* CaLa2Te4 (I-42d): HSE calculated electronic band gap 1.9 eV
* BeCdSn₂P₄ (I4̄, No. 82): r²SCAN density 4.45 g/cm³, decomposition energy (negative if stable) 27 meV/atom, cohesive energy E_c 3.32 eV/atom
* Sc₈C₅ (R3̄m, No. 166): r2SCAN+rVV10 density 3.32 g/cm³, cohesive energy E_c 6.16 eV/atom, density of states at the Fermi level 0.085 per eV per atom
* Heusler Ru₂TaGa: r²SCAN density 12.93 g/cm³, cohesive energy E_c 6.50 eV/atom, density of states at the Fermi level 0.016 per eV per atom
* CdZnSi₂P₄ (I4̄, No. 82), substitutional indium on the silicon site: the study of a defect (r2SCAN, against HSE06's band edges) defect formation energy for a midgap Fermi level, minimized over the allowed atomic chemical potentials 0.49 eV
* Cs₃Sr₂Br₇ (I4/mmm, No. 139): HSE calculated direct band gap 5.49 eV
* AlTi₄N₃ (P6₃/mmc, No. 194), (101̄0) facet: GGA-PBEsol surface energy γ 2.0 J/m²
* Zr₂Ni₂As₃ (C2/m, No. 12): r²SCAN density 7.45 g/cm³, decomposition energy (negative if stable) 37 meV/atom, cohesive energy E_c 5.07 eV/atom, density of states at the Fermi level 0.45 per eV per atom